DFT results

Task: estimate the PBEsol (partly with r2SCAN force constants) + T-matrix and Boltzmann transport result for a Li substitutional on C in 3C-SiC [F-43m] (charge +3, Li relaxed off the site, like an interstitial beside a vacancy, no free-carrier scattering, 1e20 defects/cm³) (remark: the same calculation in r2SCAN missed its lab check on dopants that give free carriers; the defect's scattering is probably a little low; may not be converged in the phonon mesh; from a small supercell, whose images affect the defect strongly).
Answer: decrease in the lattice contribution to the thermal conductivity at 300 K 60 % and increase in inverse thermal conductivity at 300 K 3.1 m K/kW

Q: What does HSE06 (partly with r2SCAN force constants) + T-matrix and Boltzmann transport give for Fe at a substitutional site in C [Fd-3m] (neutral, 1e20 defects/cm³) (remark: the same calculation in r2SCAN missed its lab check; from a small supercell, whose images affect the defect strongly)?
A: The decrease in the lattice contribution to the thermal conductivity at 300 K is 74 % and the increase in inverse thermal conductivity at 300 K is 1.1 m K/kW.